Crystal	Space group	System	Theory	Remark	Result
TaWSi2C4	No. 156	-	DFT-PBEsol	-	bulk modulus 225 GPa
Li2Mg2TlGaO6	C2	-	DD-r2SCANH	-	calculated smallest direct gap 4.738 eV
PdAu2Zn2	No. 166	at p = 3 GPa	DFT-PBEsol	-	density of electronic states g(E) within roughly 0.2 eV on either side of the Fermi level 0.219 states/eV per atom
NaLi2BN2	No. 139	-	DFT-r2SCAN	doubtful	harmonic average of the effective mass of holes over crystal directions 1.063 m_e
ordered BaS0.2Se0.8	No. 71	-	r2SCAN+D3(BJ)+SOC	doubtful	electron effective mass 0.43 m_e
Rb3AgTe	No. 176	-	DFT-HSE06	-	mean atomic volume 46 Å³/atom
Mg2CdZn2Se5	Imm2	-	PET-OMat-S (machine-learned potential)	without LO-TO splitting	highest-frequency Γ mode without LO–TO splitting 324 cm-1
Ga3Al2BAs6	P3m1	-0.8% biaxial strain in the (0001) plane	MS2	-	ΔE vs. the undeformed cell 1.573 meV per atom; average in-plane normal stress (+ tensile, − compressive) -1.447 GPa